Crystal; Space group; Case; Method; Remark; Result
Zr2LaKO6; No. 121; ε_biax = -3.6% in the (001) plane, all other strains zero; DFT (r2SCAN); -; "m_h* (harmonic average over directions) 1.250 m_e; energy relative to the unstrained structure 46.42 meV atom⁻¹; direction-averaged in-plane stress σ_ip (positive for tension) -15.75 GPa"
AlScGaInO6; No. 8; -; DFT (PBE); doubtful; m_h* (harmonic average over directions) 2.885 m_e
mercury(II) sulfate (HgSO4); No. 216; -; DFT (r2SCAN); -; m_h* (harmonic average over directions) 5.896 m_e
Mg2NCl; R-3m; -; DFT (PBEsol); doubtful; m_h* (harmonic average over directions) 0.643 m_e
ordered W0.5Mo0.5SSe; No. 156; -1% uniaxial strain parallel to [11-20]; PBE+D3(BJ); -; "m_h* (harmonic average over directions) 0.778 m_e; energy relative to the unstrained structure 1.294 meV atom⁻¹; σ (uniaxial, tension positive) -2.158 GPa"
CdSnSe2; -; two-dimensional crystal, uniaxially strained by +3% along a shortest lattice vector, transverse dimensions unchanged; DFT (r2SCAN); -; "m_h* (harmonic average over directions) 0.682 m_e; energy relative to the unstrained structure 3.923 meV atom⁻¹; in-plane uniaxial stress (+ tensile, − compressive) 0.787 N/m"
ordered Ga0.5Al0.5P; No. 115; -; DFT (PBE); -; m_h* (harmonic average over directions) 0.279 m_e
anti-CdCl2-type Cs2O; R-3m; -2.25% biaxial strain in the (0001) plane; DFT (r2SCAN); -; m_h* (harmonic average over directions) 2.341 m_e
PbRb2SeSO6; No. 166; -; DFT (PBEsol); doubtful; m_h* (harmonic average over directions) 5.243 m_e
HInO2; No. 31; -2.4% equibiaxial strain in (001); DFT (PBEsol); doubtful; m_h* (harmonic average over directions) 1.554 m_e
AuNaC2N2; No. 148; at 5 gigapascals; optB88-vdW; doubtful; m_h* (harmonic average over directions) 0.165 m_e
ScLaPbO4; No. 107; -1.5% uniaxial strain parallel to [001]; DFT (PBEsol); doubtful; m_h* (harmonic average over directions) 0.887 m_e
ordered Sn0.125Ge0.875S0.125Se0.875; No. 6; +0.75% uniaxial strain parallel to [001]; optB88-vdW; -; m_h* (harmonic average over directions) 0.397 m_e
Ga2InScO6; No. 8; ε_biax = +2% in the (001) plane, all other strains zero; DFT (PBE); doubtful; m_h* (harmonic average over directions) 1.008 m_e
SiPS3; -; two-dimensional crystal; DFT (PBE); -; m_h* (harmonic average over directions) 0.676 m_e
ordered InCl0.5I0.5; No. 38; +0.75% uniaxial strain parallel to [010]; rev-vdW-DF2; -; "m_h* (harmonic average over directions) 0.325 m_e; energy relative to the unstrained structure 0.054 meV atom⁻¹; σ (uniaxial, tension positive) 0.118 GPa"